First-principles data

At the r²SCAN ΔSCF level, a Ga atom (neighbours O at 1.79, 1.82, 1.85 and 1.94 Å; nearest metal Ga at 3.01 Å; 2.51 Å from the defect) at interstitial H (charge +1; as a hydroxyl; nearest metals Zn at 2.5 Å, Ga at 2.5 Å, Zn at 2.5 Å, Ga at 2.7 Å and Zn at 3.0 Å) in underdense amorphous InGaZnO$_{4}$ of density 5.53 g/cm³ (remark: not checked against measurements; a learned potential made the glass; without the cell's charged background, about 0.2 eV higher per unit of positive charge) shows a core-level Ga 2p binding-energy shift (relative to its element's mean in the defect-free film) of 0.45 eV.

According to HISS, a cadmium interstitial in c-Si (total magnetic moment 0 μB for q = +2 and 1 μB for q = +1) (remark: one charge is never the lowest (negative U); such values missed their lab check) has a relaxation energy (charge +2, from the geometry of charge +1) of 0.01 eV, a Huang Rhys factor (charge +2, from the geometry of charge +1) of 0.34, an effective phonon energy (charge +2, along the +2/+1 configuration coordinate) of 33 meV, a relaxation energy (charge +1, from the geometry of charge +2) of 0.01 eV, a Huang Rhys factor (charge +1, from the geometry of charge +2) of 0.32 and an effective phonon energy (charge +1, along the +2/+1 configuration coordinate) of 33 meV.

At the DFT-HSE06 level, substitutional F on the O site in amorphous In-Ga-O (In:Ga = 2:1) (O position with first-shell Ga at 1.87, 1.92 Å and In at 2.24 Å in the undefected host, E$_{F}$ at the CB minimum, (1/2)F$_{2}$ and (1/2)O$_{2}$ as energy references) (remark: a learned potential made the glass; not checked against measurements; one site in one model; may include the glass's own relaxation; includes a lasting rearrangement of the glass) shows a formation energy (charge -1) of 0.05 eV.

According to r²SCAN+rVV10, the reaction WCl5 → WCl4* + Cl* on amorphous Al2O3 with 7.2 OH per nm² (1.11 nm² cell) (remark: an unconfirmed saddle; one patch of a glass that a learned potential made; other bonds change too; the slab has a lower form) has a W-O distance at the transition state (a bond that the reaction forms) of 1.75 Å, a Cl-Al distance at the transition state (a bond that the reaction forms) of 2.28 Å, a W-Cl distance at the transition state (a bond that the reaction breaks) of 3.44 Å and a lower bound on the transition state's imaginary frequency of 38 cm-1.